crystal & system & functional & density of states within about 0.2 eV of the Fermi level [states/eV per atom] & mean Fermi velocity [10⁵ m/s] \\
\hline
B2 LaHg & +3% biaxial strain parallel to (001), zero out-of-plane strain & WC & 1.532 & 2.858 \\